DFT results

Q: What does r2SCAN + T-matrix and Boltzmann transport give for the Zn$_{\mathrm{i}}$ defect in zincblende silicon carbide (charge +2, no free-carrier scattering, 1e20 defects/cm³) (remark: this method missed its lab check on dopants that give free carriers; the defect's scattering is probably a little low; may not be converged in the phonon mesh)?
A: The lattice contribution to the thermal conductivity at 200 K is 293 W/(m K), the lattice contribution to the thermal conductivity at 400 K is 166 W/(m K) and the lattice contribution to the thermal conductivity at 600 K is 120 W/(m K).